Calculated properties

Formula  Case  Theory  Remark  Result
gas-phase reaction MoCp2 + Si(NH2)(OSiH3)3 → MoH(NHSi(OSiH3)3)Cp2  second reactant: a molecular model of an amino group on oxide; surface modeled: silicon oxynitride  ωB97M-V//ωB97X-D3(BJ)  not checked against measurements  enthalpy of reaction at 298 K -84.8 kJ mol⁻¹; reaction free energy ΔG at 100 °C and 1 bar 3.6 kJ mol⁻¹; reaction free energy ΔG at 200 °C and 1 bar 27.1 kJ mol⁻¹; reaction free energy ΔG at 300 °C and 1 bar 50.3 kJ mol⁻¹; reaction free energy ΔG at 400 °C and 1 bar 73.3 kJ mol⁻¹
gas-phase reaction Ru(dmpd)2 + C6H5OH → Ru(OC6H5)(dmpd) + Hdmpd  second reactant: a molecular model of a phenolic hydroxyl; surface modeled: an oxidised carbon mask, or a resist; Hdmpd: 2,4-dimethyl-1,3-pentadiene, dmpd: 2,4-dimethylpentadienyl  r²SCAN-D4//ωB97X-D3(BJ)  not checked against measurements  enthalpy of reaction at 298 K 114.6 kJ mol⁻¹
gas-phase reaction Rh(NH2)Cl2 + NH3 → Rh(NH2)2Cl + HCl  -  PW6B95-D3(BJ)//ωB97X-D3(BJ)  the same calculation in ωB97M-V missed its lab check on transition metals' reaction enthalpies  enthalpy of reaction at 298 K 36.7 kJ mol⁻¹
the gas-phase protolysis TaH3I2 + H2 → TaH4I + HI  -  CCSD(T)//ωB97X-D3(BJ)  the same calculation in ωB97M-V missed its lab check on transition metals' reaction enthalpies  enthalpy of reaction at 298 K 193.8 kJ mol⁻¹
the gas-phase protolysis GaF3 + (CH3)2NNH2 → Ga(CH3N(CH3)NH)F2 + HF  -  ωB97M-V//ωB97X-D3(BJ)  -  enthalpy of reaction at 298 K 25.3 kJ mol⁻¹; reaction free energy ΔG at 100 °C and 1 bar 32.9 kJ mol⁻¹; reaction free energy ΔG at 200 °C and 1 bar 35.6 kJ mol⁻¹; reaction free energy ΔG at 300 °C and 1 bar 38.2 kJ mol⁻¹; reaction free energy ΔG at 400 °C and 1 bar 40.8 kJ mol⁻¹
protonolysis reaction In(CH3)3 + CH3CH(CH3)OH → In(CH3CH(CH3)O)(CH3)2 + CH4 in the gas phase  -  PBE0-D3(BJ)//ωB97X-D3(BJ)  -  enthalpy of reaction at 298 K -68.3 kJ mol⁻¹
gas-phase reaction SiCl2(CH3)2 + HCl → SiCl3CH3 + CH4  -  r²SCAN-D4//ωB97X-D3(BJ)  -  enthalpy of reaction at 298 K -88.8 kJ mol⁻¹
bimolecular gas-phase exchange SiBr4 + Al(C2H5)3 → SiBr3CH2CH3 + Al(C2H5)2Br  -  PW6B95-D3(BJ)//ωB97X-D3(BJ)  not checked against measurements  enthalpy of reaction at 298 K -123.5 kJ mol⁻¹